With HSE06, we obtain for the •Ga≡N3 defect near the interface of SiO2 on polar-face GaN (0.7 Å into the GaN from interface 1, the Ga face, (0001), of GaN against SiO2, total charge 0, reaction: among the atoms of Ga-H + H2O, a step that breaks Ga-H and O-H and forms Ga-O, Ga-H and H-H) (remark: one path at one site in one model; a more direct path may be much lower; not checked against measurements) an energy of the transition state relative to the neutral passivated site alone and H2O in the gas of -0.21 eV.